Simulation summary

compound; space group; case; functional; remark; theoretical band gap Eg [eV]; lab value
BiIn3O6; R3; -; HSE06@PBE; -; 2.79; -
MoS3SeV; P3m1; -; rev-vdW-DF2; -; 0.00; -
O6PbSrTi2; P4/mmm; -; AM05; -; 1.80; Pb0.5Sr0.5TiO3 (alloy): optical gap = 3.55 eV (film)
AlInO3; P6_3/mmc; under 3 GPa pressure; HSE06@PBE; -; 3.86; -
CuSe; P63mc; -; rev-vdW-DF2; -; 0.00; -
zinc-blende ZnSe; F-43m; +1% biaxial strain in the (001) plane; PBEsol0; -; 2.43; ZnSe (F-43m): band gap = 2.7 eV (p-type)
ordered Hf0.25Zr0.75N; C2/m; ε_[100] = -1%, uniaxial; PBE; -; 0.00; -
SnSiO4; F-43m; on the lattice of TiSiO4; GW (G0W0@PBE); -; 6.79; -
MnNi; R-3m; -; PBE; doubtful; 0.00; MnNi (L1_0, P4/mmm): band gap = 0 eV (a metal, no gap)
ordered Hf0.5Zr0.5O2; P2_1/c; -; r²SCAN; -; 4.28; -
ordered SnS1.5Se0.5; Cm; ordered variant in P3m1; HSEsol; -; 1.47; -
NbSi2Ti; Cmmm; (001) plane strained biaxially by +2.4%; LAK; -; 0.00; -